Computed values

[an optimally tuned hybrid (PBE-based)] Al2CO [Pna21]: min. direct gap minus Eg (optimally tuned hybrid DFT) = 0.50 eV, tuned fraction of short-range exact exchange = 26.8 %, WF spread Ω for the orbital used to tune the hybrid = 3.27 Å²
[DFT (r2SCAN)] Nb2CaO6 [Pbcn], (1 1 0)-oriented surface: surface energy σ = 1.01 J/m²
[DFT (r2SCAN)] CuV2 [Immm]: maximum magnetic moment on an individual atom = 1.11 Bohr magnetons, μ0M = 0.00 T, abs((N_↑ − N_↓)/(N_↑ + N_↓)) at EF = 0.00 %
[r²SCAN+rVV10] In2Ga4O9 [P-3c1]: bulk modulus = 215 GPa
[hybrid DFT (HSE06)] Ta4Li2O11 [R-3c]: net magnetic moment μ = 0.00 μB/atom
[DFT (r2SCAN)] Ga3Pt3Mg [Ia-3d]: calculated electronic band gap = 0.00 eV
[DFT (r2SCAN)] Y3Zr2N4 [C2/m]: theoretical density = 6.08 g/cm3, energy relative to competing phases = 42 meV/atom, cohesive energy = 6.49 eV per atom, N(EF) = 0.29 per eV per atom
[r²SCAN+rVV10] In2ZnCu2S5 [Cm]: calculated electronic band gap = 0.33 eV
[r²SCAN+rVV10] InSbTe2 [R3m], (01-18)-oriented surface: surface energy σ = 0.32 J/m²
[DFT (r2SCAN)] CdSnGeAsP [P1], (013) surface: surface energy σ = 0.69 J/m²
[DFT (r2SCAN)] CoNi4Be [P4/mmm], (001) surface: surface energy σ = 2.52 J/m²
[r²SCAN+rVV10] AsI7 [P-42_1m]: theoretical density = 4.10 g/cm3, cohesive energy = 1.67 eV per atom
[r²SCAN+rVV10] Sn3Te4 [R-3m]: average volume per atom = 31.9 Å³ per atom
[DFT (r2SCAN)] ε-V4Ag2O11, (4 0 -1)-oriented surface: surface energy σ = 0.40 J/m²
[PBEsol, with HSE06's band energies] CaSeO4 [I4_1/a]: acoustic phonon contribution to electron resistivity (to the nearest 5%) = 0.00 %, electron momentum relaxation time = 13 fs, best-axis electron mobility from a full-matrix-element calculation = 41 cm² V⁻¹ s⁻¹, magnitude of the thermoelectric power α for electron doping of 10¹⁸ cm⁻³ within that model = 370 uV/K, electron density-of-states effective mass (HSE06) = 0.53 mₑ, electron mobility perpendicular to the c axis in a tetragonal, trigonal or hexagonal crystal = 41 cm² V⁻¹ s⁻¹
[r²SCANh] Zn3Ca3Te2O12 [Ia-3d]: total (electronic + ionic) dielectric constant = 9.8
[ensemble Monte Carlo (on r²SCAN's valleys corrected by HSE06, with an input set by hand)] Sb2SiO5 [C2/c], bands: hse06, direction: fastest, kelvin: 600, field: 100, length: 50, height: 0.7 (remark: with an input chosen by hand): average electron transit velocity for the first 50 nm traveled in a 100 kV/cm field at 600 K = 0.17 10⁷ cm/s, Monte Carlo electron mobility along the field at 600 K = 18 cm² V⁻¹ s⁻¹
[DFT (r2SCAN)] Bi2Sc3Se [Fddd]: current spin polarization (I_maj − I_min)/(I_maj + I_min) = 0.00 %, smallest unscreened plasma frequency for any polarisation direction = 2.87 eV, largest principal value of the plasma frequency tensor = 3.18 eV, resistivity × mean free path (ρλ) = 25.1 10⁻¹⁶ Ω m², resistivity × electron MFP, best axis = 22.9 10⁻¹⁶ Ω m², resistivity scaling figure of merit ρ0 × λ (worst axis) = 28.8 10⁻¹⁶ Ω m²
[DFT (r2SCAN)] TiAs [P6_3/mmc]: formation enthalpy = -1.06 eV per atom
[r²SCAN+U] CrAlZnO4 [P4_122]: average volume per atom = 9.9 Å³ per atom
[DFT (r2SCAN)] Zr3MgN [Pm-3m], (2 2 1)-oriented surface: work function φ = 3.68 eV
[G0W0@r²SCAN (with r²SCAN's spin-orbit coupling added)] SnZrO4 [Cmmm]: calculated lowest direct G₀W₀ quasiparticle gap including SOC = 4.37 eV, calculated direct QP gap minus fundamental QP gap (G_0W_0, SOC included) = 0.00 eV
[DFT (r2SCAN)] Ir3S8 [R-3]: formation enthalpy = -0.44 eV per atom
[r²SCAN with the gap of HSE06, with independent particles] Zn2Na2Si2O7 [Ama2]: largest principal refractive index at 1550 nm = 1.63
[DFT (r2SCAN)] C49-TiSi2: bandwidth of hyperbolic dispersion = 0.00 eV, C* value in CIELAB colour space = 1, perceptual lightness L* = 77, a* = 1, CIE 1976 colour parameter b* = 1, minimum ħω_p over polarizations = 2.29 eV
[DFT (r2SCAN)] Pt5Pd5Nb2 [C2/m]: net magnetic moment μ = 0.00 μB/atom
[DFT (r2SCAN)] GaLuO3 [P6_3cm], (11-20)-oriented surface: ionization potential (IP) = 6.21 eV
[r²SCAN+rVV10] TiCu4Te4 [I-42m], (0 0 1)-oriented surface: surface energy σ = 0.64 J/m²
[DFT (r2SCAN)] Ga3CuSc2 [Pmm2], (1 0 2)-oriented surface: surface energy σ = 1.23 J/m²
[r²SCAN+U] V2In2O7 [C2/m]: MFP above which phonons contribute half of κL at room temperature from the Boltzmann transport equation with r²SCAN+U = 27.4 nm, Γ_4ph/Γ_total of heat-carrying phonons at room temperature (r2SCAN+U, BTE) = 7.0 %
[hybrid DFT (HSE06)] Ta2NiMg2O8 [C2/c] (remark: without scattering by spins): HSE06 lattice thermal conductivity in the a direction at room temperature from the phonon BTE = 4.23 W m-1 K-1, κ_lat along the b axis at room temperature from the phonon Boltzmann equation in HSE06 = 4.48 W m-1 K-1, BTE-predicted c-direction phonon thermal conductivity κph at room temperature in HSE06 = 5.84 W m-1 K-1, directionally averaged lattice thermal conductivity κL of the isotopically pure crystal at room temperature from the HSE06 phonon BTE = 4.87 W m-1 K-1, lattice thermal conductivity along the most conductive direction at room temperature from the Boltzmann transport equation with HSE06 = 5.92 W m-1 K-1
[DFT (r2SCAN)] ZrNiB4 [Cmmm]: formation enthalpy = -0.60 eV per atom